## Si-terminated C54-TiSi₂(111) slab with one Pt-for-Si substitution in its top atomic layer, c > b > a cell setting
rev-vdW-DF2 results
remark: the clean surface is partly reconstructed; metastable, as the impurity lies lower away from the site
height of the platinum atom over the uppermost atoms of the pristine surface: -0.11 angstrom
off-centre displacement of the platinum atom: 0.30 angstrom
nearest-neighbor Pt–Si distance: 2.32 angstrom
nearest-neighbor Pt–Ti distance: 2.60 angstrom
AIM atomic charge q_Pt: -1.49 e
maximal displacement magnitude among host atoms: 0.40 angstrom

## HfZrO4 (Cmmm), Er on Zr's site
DD-RSH-CAM results
remark: a lower state may be missing; this method missed its lab check on levels
emission linewidth at 300 K for electron capture by the 0 charge state: 0.76 eV

## an As dangling bond (backed by two Ga and one In) with added H near the interface of Al2O3 on In0.5Ga0.5As(110), 0.6 Å into the In0.5Ga0.5As from interface 1, the upper (110) face of In0.5Ga0.5As against Al2O3
r2SCAN meta-GGA results
remark: one site in one model; the defect moves or rebonds away from this site; a lower structure may be missing; not checked against measurements
energy released on binding a free H atom, with the defect in charge state 0 both before and after: 2.09 eV
binding energy relative to an isolated H atom (positive if bound) with the Fermi level at the valence band maximum of In₀.₅Ga₀.₅As: 1.89 eV
energy cost of removing the bound H as a free atom with EF at mid-gap of In₀.₅Ga₀.₅As: 1.80 eV
BE w.r.t. free H atom (positive = bound, EF at In₀.₅Ga₀.₅As CB edge): 1.70 eV

## melt-quenched amorphous InGaZnO₄ (quench rate 270 K/ps), Zn atom (bonded to 3 O; to 4 O without the defect; 1.75 Å from the defect) at an O vacancy (charge 0; the missing O was bonded to 1 In, 1 Ga and 2 Zn; nearest metals In at 1.6 Å, Zn at 1.8 Å, Ga at 2.3 Å, Zn at 2.8 Å and Ga at 3.4 Å)
r2SCAN meta-GGA results
remark: not checked against measurements; a learned potential made the glass; with the core hole its sign may differ
Zn 1s binding energy shift without final-state effects, relative to the Zn average in the defect-free film: 0.72 eV
ΔEB(Zn 1s, initial state) with respect to the same site in the defect-free cell: 0.35 eV

## gas-phase dissociative electron attachment e⁻ + Me2C=CH2 → CH3C(CH2)2⁻ + H, parent molecule: isobutene
CCSD(T)//ωB97X-D3(BJ) results
remark: not checked against measurements
thermochemical threshold at 0 K: 3.28 eV

## the reaction Ni(tmeda)* → Ni* + tmeda* on Ni(111), tmeda: tetramethylethylenediamine
RPBE//rev-vdW-DF2 results
remark: DFT didn't follow the whole path
ETS − EIS, with the adsorbed reactant as initial state: 1.74 eV

## HfO2 (P42/nmc), Bi on Hf's site
r2SCAN with HSE06 band edges results
remark: this method missed its lab check
highest stable defect charge state: 1 e
lowest thermodynamically stable charge state: -1 e

## regular Ga-O bond near the interface of amorphous SiO2 on β-Ga2O3(-201), 0.0 Å into the β-Ga2O3 from interface 1, total charge 0, reaction: Ga-O + H2 → Ga-H + H-O
r2SCAN+rVV10 results
remark: one path at one site in one model; the bonds that change differ from those named; not checked against measurements
initial-state energy on the reaction path, measured from the bare neutral site and isolated H₂: 0.56 eV
saddle-point energy relative to the neutral site and H₂ at infinite separation: 0.61 eV
energy change from the isolated neutral site and gaseous H₂ to the final state: -0.37 eV

## Si–N bond-breaking reaction between HF and Si(NHSiH₃)F₂-NHSiH₃ (silicon nitride in the cluster approximation) under aqueous conditions, 3 extra explicit H2O, [etchant] = 1 M, associative pathway
ωB97M-V/C-PCM//B3LYP-D4 results
remark: this method missed its lab check; ωB97M-V's Si-N barriers are far below those from measured etch rates
maximum Gibbs energy rise from the reactants or any minimum to a later transition state at 25 °C: 48.0 kJ/mol
log10 of the reaction rate per bond in 1/s from the Eyring equation at 25 °C with 1 M etchant: 4.4

## amorphous SiO₂ with 4.1×10¹⁴ OH/cm², dimethylbis(methylcyclopentadienyl)hafnium adsorbed on a full inhibitor layer of (dimethylamino)trimethylsilane (bound by SiMe3(NMe2) + H* → SiC3H9* + C2H7N; 2.8 per nm²), surface cell area 1.45 nm²
transition-state theory on rev-vdW-DF2//r2SCAN+rVV10 results
remark: not checked against measurements; one patch of a glass that a learned potential made; the slab has a lower form; with estimated vibrations
150 °C rate constant for desorption as the intact molecule, as log10(k/s⁻¹): 12.6

## zinc-blende aluminium arsenide, H interstitial defect, charge +1, Cs but nearly C3v symmetry, atom: the defect's H, with 1 As and 1 Al as neighbours
r2SCAN meta-GGA results
∠As–H–Al: 177 °

## CH₂CH₂CH₂CH₂CH₂ ring adsorbed on Rh(211)
optB88-vdW//rev-vdW-DF2 results
remark: the same calculation in rev-vdW-DF2 missed its lab check
Ead (negative = bound): -0.78 eV
energy of formation from CH₄(g) and H₂(g): 2.70 eV

## amorphous indium gallium oxide (In:Ga = 3:1 in atomic ratio) with interstitial oxygen, charge 0, as a peroxide ion, with O bonded to Ga at 2.03 Å, Ga at 2.03 Å, In at 2.22 Å, and O bonded to In at 2.25 Å, In at 2.29 Å
r2SCAN meta-GGA results
remark: a learned potential made the glass
bond length d(O-O): 1.456 angstrom
largest harmonic vibrational wavenumber with only the defect atoms free to move: 937 cm⁻¹
average Bader charge of those O atoms: -0.72 e

## NH2 adsorbed on β-Si3N4(0001) with 6.0 NH2 and 6.0 NH per nm², not dissociated, surface concentration 0.67E14 cm-2
rev-vdW-DF2//r2SCAN+rVV10 results
remark: not checked against measurements
energy of adsorption, negative when adsorption is favorable: -0.33 eV

## isolated neutral Be–La atom pair, ΔE = E_pair − ΣE_atom, lowest electronic state identified
scalar-relativistic r2SCAN results
remark: not checked against measurements
V(r = 0.4 Å): 901.9 eV
V(r = 0.45 Å): 671.0 eV
V(r = 0.5 Å): 506.1 eV
V(r = 0.6 Å): 295.6 eV

## aqueous [Ti(C3H6NO3)(OH)3(H2O)], distorted octahedral, singlet, ligand bound by 1 amine N and 1 carboxyl O, protonated at alcohol O; ligand, in any protonation state: L-serinate
ωB97M-V/SMD//B3LYP-D4 with no outer waters results
Ti–O(carboxy) WBI: 0.47
Wiberg bond order of the Ti–N(amine) bond: 0.33
lowest Ti–OH Wiberg bond index: 0.93
largest Wiberg index between titanium and any coordinated OH⁻: 0.96
Ti–O(water) Wiberg bond order: 0.25